Simulation summary

At the binary-encounter-Bethe (BEB) theory on Hartree-Fock orbitals with an ωB97M-V threshold level, gaseous Fe(OH) (name: hydroxoiron) (remark: not checked against measurements; Hartree-Fock's electronic state may differ from DFT's; a ground state's spin is unsure) shows a maximum total ionisation cross section by electron impact of 5.43 Å² and a peak position of the electron-impact ionization cross section of 82 eV.